BeS4Zn3 in I-42m, tetragonal, zinc interstitial (Zn(i)), in the growth that favours it most by r2SCAN with HSE06 band edges (remark: further charges may be stable) → formation energy ΔEf with the Fermi level at the center of the bandgap 2.54 eV
Cl6ErSnTl in P312, trigonal by r2SCAN+rVV10 (remark: 4f levels left out) → theoretical band gap including spin-orbit coupling 3.73 eV, theoretical SOC-corrected minimum direct gap 3.82 eV
Fe4IrV in C2/m, monoclinic by DFT-r2SCAN → V quadrupolar asymmetry parameter ηQ 0.36, Vzz(Ir) 3.80 ×10²¹ V/m², Ir quadrupolar asymmetry parameter ηQ 0.83
8H-carborundum by DFT-r2SCAN (remark: signs depend on the cell's orientation) → electro-optic tensor element r33 -0.39 pm/V
AgAuSe3Te in P2_1/m, monoclinic by r2SCAN+rVV10 → Vzz(Au) 21.6 ×10²¹ V/m², Au quadrupolar asymmetry parameter ηQ 0.04, magnitude of the Au quadrupole coupling constant 286 MHz, frequency of the uppermost Au NQR line 143 MHz
LaNb7O19 in P321, trigonal, hole carriers by HSE06 + spin-orbit coupling → Seebeck coefficient at 900 K and a carrier concentration of 1e+18 cm⁻³ 714 uV/K, Seebeck coefficient at 900 K and a carrier concentration of 1e+19 cm⁻³ 515 uV/K, Seebeck coefficient at 900 K and a carrier concentration of 1e+20 cm⁻³ 319 uV/K, Seebeck coefficient at 900 K and a carrier concentration of 1e+21 cm⁻³ 143 uV/K
LiGaO2(100) covered by Au(111) by r2SCAN+rVV10 with HSE06 band edges → n-type barrier height 1.67 eV
Co4IrSc5 in P4/mmm, tetragonal by r2SCAN + spin-orbit coupling → m_orb(Ir) for M ∥ c 0.010 μB, orbital moment of Ir for a-axis magnetisation 0.002 μB
Bi2Ge3S6 in C2/m, monoclinic by r2SCAN + spin-orbit coupling (remark: The undoped crystal's own electrons and holes change the coefficient by 10 μV/K or more up to 10¹⁸ per cm³ at 300 K, up to 10¹⁹ at 600 K and up to 10²⁰ at 900 K, and the second set's often at heavier doping and lower temperature too. Those values, of which some even have their sign reversed, hang on the gap, and on giving electrons and holes the same relaxation time. r2SCAN usually makes a gap too narrow. HSE06 gives these bands a gap of 0.38 eV) → intrinsic thermopower along the third most conductive direction at room temperature 95 uV/K, intrinsic thermopower along the third most conductive direction at 600 K 203 uV/K, intrinsic thermopower along the third most conductive direction at 900 K 199 uV/K
CuCrO2(1-102) deposited on PbBrF(001) by r2SCAN+rVV10 with HSE06 band edges → conduction band offset (film relative to the substrate) 2.23 eV
amorphous Fe82B13Nb5 by DFT-r2SCAN (remark: a learned potential made the glass; the density missed its lab check) → mean coordination by solid-angle shells 12.320, mean bond length by solid-angle shells 2.533 Å
Al3Pu in R-3m, rhombohedral by DFT-r2SCAN → E above hull 4 meV atom⁻¹
MgAgAs-type GePtTi, conduction-band electrons by HSE06 + spin-orbit coupling → Seebeck coefficient at room temperature and a carrier concentration of 1e+18 cm⁻³ -672 uV/K, Seebeck coefficient at room temperature and a carrier concentration of 1e+19 cm⁻³ -474 uV/K, Seebeck coefficient at room temperature and a carrier concentration of 1e+20 cm⁻³ -282 uV/K, Seebeck coefficient at room temperature and a carrier concentration of 1e+21 cm⁻³ -119 uV/K
m-hafnium dioxide, defect pair of a carbon substitutional on oxygen and a barium substitutional on hafnium (C(O)–Ba(Hf)) by DFT-r2SCAN → minimum energy found with respect to the nearest pair for charge -4 and defect–defect distance 3.84 Å -1.31 eV, minimum energy found with respect to the nearest pair for charge -4 and defect–defect distance 4.02 Å -0.85 eV, minimum energy found with respect to the nearest pair for charge -4 and defect–defect distance 4.24 Å -0.85 eV, minimum energy found with respect to the nearest pair for charge -4 and defect–defect distance 4.36 Å -0.95 eV, minimum energy found with respect to the nearest pair for charge -4 and defect–defect distance 4.45 Å -0.77 eV, minimum energy found with respect to the nearest pair for charge -4 and defect–defect distance 4.49 Å -0.65 eV
IrMgO6Pt in P-31c, trigonal by r2SCAN + spin-orbit coupling → MAE per unit volume 5.41 MJ/m³, E_MAE 3.4 meV per magnetic atom
As2Ca6Ni in P-62m, hexagonal by r2SCAN+rVV10 → Ni quadrupolar asymmetry parameter ηQ 0.11, As quadrupolar asymmetry parameter ηQ 0.04
YRuO4 in P21/c by DFT-r2SCAN → lowest magnon propagation speed 9.9 km/s
Ga2IrY8 in C2/m, monoclinic by DFT-r2SCAN → Vzz(Ir) -3.72 ×10²¹ V/m², Ir quadrupolar asymmetry parameter ηQ 0.20, magnitude of the Ir quadrupole coupling constant 73.4 MHz, frequency of the uppermost Ir NQR line 36.9 MHz
AuMg5Pt4 in P4/mmm, tetragonal, recoil-free γ-ray resonance absorption by gold-197 by DFT-r2SCAN → QS(Au) 1.07 mm/s, Vzz(Au) 10.1 ×10²¹ V/m², Au quadrupolar asymmetry parameter ηQ 0.00
Ba2Pt5Si in I4mm, tetragonal by DFT-r2SCAN → Vzz(Si) 0.01 ×10²¹ V/m²
CaIr2Ga2 in I4/mmm, 193Ir Mössbauer spectrum by DFT-r2SCAN → QS(Ir) 3.70 mm/s, Vzz(Ir) 24.0 ×10²¹ V/m², Ir quadrupolar asymmetry parameter ηQ 0.00
SrIrO3 in R-3c by DFT-r2SCAN → unsigned on-site spin magnetic moment (Ir, w/ SOC) 0.26 μB
Au3Bi4Y3 in I-43d, cubic, oxygen substitutional on bismuth (O(Bi)) by DFT-HSE06 → (-/2-) double acceptor level above the valence band 0.58 eV, (-/2-) double acceptor level below the conduction band 0.17 eV, (2-/3-) triple acceptor level above the valence band 0.66 eV, (2-/3-) triple acceptor level below the conduction band 0.09 eV
MgSb4Se7 in C2/m, monoclinic, hole carriers by HSE06 + spin-orbit coupling → Seebeck coefficient at 900 K and a carrier concentration of 1e+18 cm⁻³ -45 uV/K